First-principles data

Task: estimate the GGA-PBEsol result for monoclinic Na4SiCS6 (#5).
Answer: CBM effective mass 0.86 m_e

Task: estimate the GGA-PBE result for monoclinic Al2AgNaS4 (#12) (external pressure of 1 GPa).
Answer: CBM effective mass 0.25 m_e

Q: What does GGA-PBE give for Ge5SnN8 (Pm)?
A: The CBM effective mass is 0.20 m_e.

Task: estimate the r²SCAN result for cubic TiMg4SiO8 (#216) (remark: doubtful).
Answer: CBM effective mass 3.98 m_e

Q: What does GGA-PBE give for monoclinic Ta2LuScO8 (#3) (under uniaxial strain of +3% in the [001] direction) (remark: doubtful)?
A: The CBM effective mass is 2.62 m_e.

Task: estimate the GGA-PBEsol result for tetragonal AlLaCaO4 (#107).
Answer: CBM effective mass 0.63 m_e

Q: What does GGA-PBEsol give for monoclinic In2Au2SeS3 (#5)?
A: The CBM effective mass is 0.40 m_e.

Q: What does r2SCAN+rVV10 give for Ba2BiNbO6 (Amm2) (remark: doubtful)?
A: The CBM effective mass is 3.07 m_e.

Q: What does GGA-PBE give for monoclinic AlSc2YN4 (#10) (remark: doubtful: the gap is so narrow that the bands may be inverted)?
A: The CBM effective mass is 0.19 m_e.

Q: What does GGA-PBE give for rhombohedral Ta2AgLiO6 (#146) (-1.5% biaxial strain parallel to (0001))?
A: The CBM effective mass is 0.91 m_e.

Q: What does GGA-PBE give for trigonal PbSiP2 (#156) (remark: doubtful: the gap is so narrow that the bands may be inverted)?
A: The CBM effective mass is 0.34 m_e.

Task: estimate the GGA-PBEsol result for monoclinic GaOs2P (#4) (remark: doubtful: the gap is so narrow that the bands may be inverted).
Answer: CBM effective mass 1.51 m_e